Simulation summary

Task: estimate the r2SCAN result for ScZr<sub>2</sub>Sn<sub>2</sub> [P4/mbm, no. 127].
Answer: average QTAIM charge of Sc 1.36 e, average QTAIM charge of Zr 1.03 e and average QTAIM charge of Sn -1.71 e

Q: What does r²SCAN+rVV10 give for C8H22Al2F2N2O8P2 [P-1]?
A: The B/G is 2.26, the longitudinal sound velocity v<sub>L</sub> is 4.34 km/s, the sound velocity v<sub>T</sub> (shear mode) is 2.29 km/s, the mean sound speed is 2.56 km/s, the T<sub>Debye</sub> is 365 K and the minimal lattice thermal conductivity (k<sub>min</sub>) is 1.1 W/(m K).

Task: estimate the r2SCAN result for MgCdNp2O8 [Cmmm].
Answer: ΔH<sub>f</sub> -2.7 eV per atom

Q: What does r²SCAN+rVV10 give for CaNiBi2 [P4/nmm]?
A: The mean atomic volume is 25 Å³ per atom.

Q: What does r2SCAN give for MnAgAuZn [F-43m]?
A: The minimum Ag–Zn interatomic distance is 2.75 Å, the minimum Mn–Ag interatomic distance is 2.75 Å and the minimum Mn–Au interatomic distance is 2.75 Å.

Q: What does r2SCAN give for Ba<sub>3</sub>Pd<sub>6</sub>Al<sub>2</sub> [Im-3m, no. 229]?
A: The ΔH<sub>f</sub> is -0.6 eV per atom.

Q: What does r2SCAN give for Ni<sub>2</sub>VGa [P4/mmm, no. 123]?
A: The average interband ε₂ between 800 and 2500 nm is 34.

Q: What does r2SCAN give for V2W3 [P-1]?
A: The bulk elastic modulus is 270 GPa.

Q: What does r²SCAN+U give for orthorhombic GdVO<sub>3</sub>?
A: The Curie temperature (Tc) is 48 K, the mean-field ordering temperature is 69 K, the Curie–Weiss θ is -37 K, the magnon bandwidth W is 31 meV, the spin-wave stiffness is 22 meV Å² and the A<sub>exch</sub> is 0.76 pJ/m.
In the lab, GdVO3 (Pnma) shows a Curie-Weiss temperature of -40 K.

Task: estimate the r²SCAN+U result for TlBaMoF6 [P-31c].
Answer: magnitude of the Mo spin magnetic moment with spin-orbit coupling 1.74 Bohr magnetons and net spin magnetic moment including spin–orbit interaction 3.00 μB per formula unit

Task: estimate the r2SCAN result for BaAlGe [P63/mmc].
Answer: Ba-5d N(E<sub>F</sub>) per eV per Ba atom 0.77, Al-3p N(E<sub>F</sub>) per eV per Al atom 0.33, Ge-4s N(E<sub>F</sub>) per eV per Ge atom 0.019 and Ge-4p N(E<sub>F</sub>) per eV per Ge atom 0.17

Task: estimate the r2SCAN result for NaPb2IO6 [P21/c].
Answer: average electron effective mass 2.00 m_e

Q: What does r2SCAN give for Ag3Ga5 [Imm2]?
A: The ratio of absorption cross-section to particle volume for a small sphere suspended in water at wavelengths of 400 to 700 nm is 7.5 μm²/μm³ and the ratio of absorption cross-section to particle volume for a small sphere suspended in water at wavelengths of 700 to 1350 nm is 1.7 μm²/μm³.

Q: What does r2SCAN give for MoNi<sub>15</sub>Zn<sub>4</sub> [P4/mmm, no. 123]?
A: The DOS at the Fermi level is 0.61 per eV per atom.

Q: What does r²SCAN+rVV10 give for K<sub>2</sub>AcPaTe<sub>4</sub> [P2/m, no. 10]?
A: The J<sub>s</sub> is 0.076 T and the electron spin polarisation at ε<sub>F</sub> is 86 %.

Task: estimate the r2SCAN result for BeIn2S4 [I-42m].
Answer: calculated direct band gap 2.19 eV

Q: What does r2SCAN give for La<sub>2</sub>Ni<sub>5</sub>Si<sub>3</sub> [Ibam, no. 72]?
A: The Si 3p electron count per atom (filled states) is 3.0 and the barycentre of the filled part of the Si 3p band referenced to the Fermi energy is -3.34 eV.

Q: What does r²SCAN+U give for TlNpNbO<sub>6</sub> [P-31c, no. 163]?
A: The average QTAIM charge of Tl is 0.88 e, the average QTAIM charge of Np is 2.82 e, the average QTAIM charge of Nb is 2.81 e and the average QTAIM charge of O is -1.09 e.

Q: What does r²SCAN+rVV10 give for KB<sub>5</sub>O<sub>6</sub>(OH)<sub>4</sub>·2H<sub>2</sub>O [Aea2, no. 41]?
A: The stiffness coefficient c<sub>44</sub> is 10.6 GPa, the stiffness coefficient c<sub>55</sub> is 5.0 GPa and the stiffness coefficient c<sub>66</sub> is 7.6 GPa.

Q: What does r2SCAN give for La(CN2)Br [P21/m]?
A: The splitting of the top two valence bands is 0.00 eV.

Q: What does r2SCAN give for Ti<sub>6</sub>IrPt<sub>5</sub> [C2/m, no. 12]?
A: The DOS at the Fermi level is 0.58 per eV per atom.

Task: estimate the r2SCAN result for Ca<sub>2</sub>Ir<sub>3</sub>PtSi<sub>4</sub> [P-4m2, no. 115].
Answer: average QTAIM charge of Ca 1.42 e, average QTAIM charge of Ir -1.95 e, average QTAIM charge of Pt -1.28 e and average QTAIM charge of Si 1.07 e

Task: estimate the r2SCAN result for Zr4MnRu3 [P4/mmm].
Answer: ⟨μ<sub>spin</sub>(Mn)⟩ including induced moments 2.03 Bohr magnetons

Q: What does r²SCAN+rVV10 give for C3H10NO5P [P21/c]?
A: The average electron effective mass is 5.10 m_e.